First-principles data

GaAs by LDA => bulk modulus 76 GPa; vs observed: bulk modulus = 75 GPa (cubic)
hexagonal HfZrNi6 (No. 187) by PET-OMat-S (machine-learned potential) => elastic constant C44 65.40 GPa, Poisson's ratio (Hill average) 0.318, longitudinal speed of sound in a polycrystal 5.266 km/s, transverse speed of sound in a polycrystal 2.723 km/s, elastic Debye temperature 386.4 K
rhombohedral SnP3 (No. 166) by r2SCAN (remark: without LO-TO splitting) => highest zone-center phonon 409 cm⁻¹
monoclinic ZrTiGe2Si2 (No. 5), biaxially strained by +1% in the (001) plane by PBEsol => volume 16 Å³ per atom
orthorhombic Fe2CS (No. 26) by PBE => magnetic moment 0.2 μB per atom
monoclinic AlBi2FeO6 (No. 12) by PET-OMat-S (machine-learned potential) => bulk modulus 119 GPa
orthorhombic CoCu3 (No. 67) by EAM (force field) => volume 12 Å³ per atom
rhombohedral Al7P3As2Sb2 (No. 160) by r2SCAN => volume 24 Å³ per atom